Relaxed structures from a DFT study of InAlP2 (P-4m2) with Be on 12.5% of the In sites (1.4×10²¹ cm⁻³); ordered alloy, periodic array of neutral dopants, at the undoped r2SCAN lattice

They can include metastable forms, forms that only their symmetry keeps from distorting, and reference structures, such as a clean host or a free molecule. Many lattices were held, and may come from another functional.

A doped cell (Al8BeIn7P16), relaxed in r2SCAN on the undoped crystal's lattice:
{"group": "I-42m", "cell": {"a": 11.36, "c": 11.388}, "sites": [["Al", "16j", 0.0011, 0.2452, 0.245], ["Be", "2a", 0, 0, 0], ["In", "2b", 0, 0, 0.5], ["In", "4c", 0, 0.5, 0], ["In", "8i", 0.2449, 0.2449, 0.0023], ["P", "8i", 0.1111, 0.1111, 0.1227], ["P", "8i", 0.1266, 0.1266, 0.6358], ["P", "16j", 0.1249, 0.3731, 0.3621]]}
